monoclinic SnGeSi6 in #5, C2 configuration
functional: GFN1-xTB (tight binding)
calculated bandgap: 0.17 eV

tetragonal Sc2TiPd in #123
functional: MACE-MPA-0 (machine-learned potential)
G_VRH: 21.19 GPa
Hill-averaged Young's modulus: 58.41 GPa
stiffness matrix element C11: 110.8 GPa
stiffness matrix element C12: 58.97 GPa
stiffness matrix element C13: 74.99 GPa
stiffness matrix element C33: 83.03 GPa

rhombohedral Ga2TeS in #160
functional: rMGGAC
electron effective mass: 0.26 mₑ

hexagonal GeSSe in #186
functional: rev-vdW-DF2
G_VRH: 20.17 GPa
Hill-averaged Young's modulus: 51.30 GPa
stiffness matrix element C11: 116.5 GPa
stiffness matrix element C12: 47.83 GPa
stiffness matrix element C13: 18.82 GPa
stiffness matrix element C33: 28.04 GPa

trigonal La2GeBr2 in #164
functional: PET-OMAD-S+D3(BJ) (machine-learned potential)
remark: doubtful: it relaxed to a cell whose proportions differ from the given one's by over 8%
wavenumber of the lowest-lying optical phonon at the Brillouin zone centre (negative if imaginary): 70.69 cm-1

orthorhombic Sr4AuZn3 in #25, -1% biaxial strain parallel to (001)
functional: vdW-DF-C09
electronic DOS in a window of about ±0.2 eV centered on the Fermi energy: 0.729 states/eV per atom
strain energy per atom: 0.983 meV per atom
mean in-plane normal stress in the tension-positive convention: -0.608 GPa

rhombohedral Nb3Mo3PbGe in #146
functional: hybrid DFT (HSE06)
electronic DOS in a window of about ±0.2 eV centered on the Fermi energy: 0.328 states/eV per atom

C7H4Br2O in P21/m
functional: DFT (LDA)
remark: doubtful: it includes the strain energy of another functional's geometry
heat of formation: -0.08 eV per atom